aminated monoclinic HfO$_{2}$(001) surface with 3.8 NH$_{2}$ and 3.8 OH groups per nm² (all in bridging sites), reaction N-H* + MoCl5 → N-MoCl4* + HCl, 1.06 nm² slab cell, gas phase at 10 Pa by transition-state theory on rev-vdW-DF2//r²SCAN+rVV10 (remark: this method missed its lab check on sticking probabilities; other bonds change too; the adsorbed molecule has a nearly broken bond; the slab has a lower form; with estimated vibrations) → log10 k$_{fwd}$ (k$_{fwd}$ in s⁻¹, adsorbed reactant) at 250 °C 4.4